| compound | space group | theory | ΔH<sub>f</sub> [eV/atom] |
|---|---|---|---|
| Sr8Ca15CrSb16 | Cm | HSEsol | -1.12 |
| KLa2Se3 | P-3m1 | r²SCAN+rVV10 | -2.14 |